Simulation summary

compound; symmetry; theory; remark; result
BaSrTiS4; P2_1/m; r2SCAN+rVV10; -; "shear modulus G 13.2 GPa; elastic modulus 35.4 GPa; ν 0.34; mass density 3.56 g/cm³; bulk modulus 35.4 GPa; universal elastic anisotropy index 7.5"
CeS2Cl5; P1; r2SCAN+rVV10; -; "smallest sulfur–sulfur separation d_min 1.91 angstrom; minimum sulfur–chlorine bond distance d_min 2.09 angstrom; minimum cerium–chlorine bond distance d_min 2.78 angstrom"
MgSc3Zr2N6; C2/m; DFT-r2SCAN; -; "reflectivity at 450 nm 27 %; reflectivity at 550 nm 18 %; reflectivity at 633 nm 12 %; reflectivity at 650 nm 11 %"
Zr2RuZn; P4/mmm; DFT-r2SCAN; -; "unscreened free-electron (Drude) plasma energy 3.31 eV; lowest plasmon frequency 14.94 eV; solar-weighted absorptance of an optically thick sample 44 %; luminous transmittance of a 10 nm thick film 19 %; bandwidth of hyperbolic dispersion 0.00 eV; avg. Im ε_inter for λ from 800 to 2500 nm 32"
Hf2CuGe4; Cmcm; DFT-r2SCAN; -; "minimum copper–germanium bond distance d_min 2.46 angstrom; smallest germanium–germanium separation d_min 2.60 angstrom; minimum hafnium–germanium bond distance d_min 2.75 angstrom"
Sc2SbSe; Pnma; DFT-r2SCAN; -; "number of electrons in occupied 4p states per Se atom 4.7; DOS-weighted average of E − EF over occupied Se 4p states -4.51 eV"
SrLa5; P4/mmm; DFT-r2SCAN; -; "unscreened free-electron (Drude) plasma energy 2.13 eV; minimum unscreened plasma energy over polarizations 0.85 eV; lowest plasmon frequency 9.23 eV; plasmonic quality factor −ε1/ε2 at 633 nm 0.44; solar-weighted absorptance of an optically thick sample 35 %; luminous transmittance of a 10 nm thick film 23 %"
SrMg6Sn2; P4/mmm; DFT-r2SCAN; -; "unscreened free-electron (Drude) plasma energy 4.75 eV; minimum unscreened plasma energy over polarizations 4.59 eV; lowest plasmon frequency 11.58 eV; plasmonic quality factor −ε1/ε2 at 633 nm 0.52; solar-weighted absorptance of an optically thick sample 34 %; luminous transmittance of a 10 nm thick film 18 %"
Ba10Ge7O3; P-6m2; DFT-r2SCAN; -; "ε2 at 0.5 eV excluding the intraband (Drude) term 13; ε2 at 0.75 eV excluding the intraband (Drude) term 18; ε2 at 1 eV excluding the intraband (Drude) term 11; ε2 at 1.25 eV excluding the intraband (Drude) term 8.2; ε2 at 1.5 eV excluding the intraband (Drude) term 6.7; ε2 at 2 eV excluding the intraband (Drude) term 5.6"
Ca2AuZn4Ge3; P-4m2; DFT-r2SCAN; -; cell volume per atom 19.0 Å^3/atom
LaMgIn6; P4/mmm; DFT-r2SCAN; -; "number of electrons in occupied 5p states per In atom 2.0; DOS-weighted average of E − EF over occupied In 5p states -2.86 eV"
SrLaAgS3; P2_1/m; DFT-HSE06; -; "computed minimum direct energy gap 2.37 eV; computed band-gap energy (incl. SOC) 2.36 eV"
K2Zn2AsP; P-6m2; r2SCAN+rVV10; -; computed band-gap energy 1.02 eV
Na2LiLaI6; R3; r2SCAN+rVV10; -; enthalpy of formation -1.52 eV atom⁻¹
FePd8; I4/mmm; DFT-r2SCAN; -; cell volume per atom 14.7 Å^3/atom
C26H22N6S8; P-1; r2SCAN+rVV10; -; electronic density of states at the Fermi level N(EF) 0.047 per eV per atom
C18H8Cl2CuI2N2O2; P2_1/c; r2SCAN+rVV10; -; ⟨q_Bader⟩(Cl) -0.26 e
TlHg2MoF6; Immm; r2SCAN+U shifted to the HSE06 gap; -; "computed absorption onset relative to the band gap 0.10 eV; optical absorption edge at 10 μm⁻¹ (direct transitions only) 1.83 eV; α at 589 nm (direct transitions only) 2.9 per μm; ideal solar conversion efficiency of a 0.5 micron thick PV cell without phonon-assisted absorption 24.9 %"
Sr2Ni3PdGe4; P-4m2; DFT-r2SCAN; -; "abs(CQ) for Pd 79.5 MHz; highest ν_NQR(Pd) 23.9 MHz"
PtCuZn6; R-3m; DFT-r2SCAN; elastically unstable; mass density 9.93 g/cm³
Ba2LaCu5S6; C2/m; DFT-r2SCAN; -; "C11 76.9 GPa; C12 40.4 GPa; C13 35.7 GPa; C22 124 GPa; C23 32.1 GPa; C33 109 GPa"
LiPd6Be5; Immm; DFT-r2SCAN; -; "minimum palladium–beryllium bond distance d_min 2.43 angstrom; minimum lithium–palladium bond distance d_min 2.47 angstrom"
RbS3; P-1; r2SCAN+rVV10 shifted to the HSE06 gap; -; "refractive index at 589 nm for light polarized at 57° to b 1.71; refractive index at 589 nm for light polarized at 33° to b 1.87; refractive index at 589 nm at 28° to the c axis 2.58"
BaNiAs2; Cmcm; DFT-r2SCAN; -; electronic density of states at the Fermi level N(EF) 0.36 per eV per atom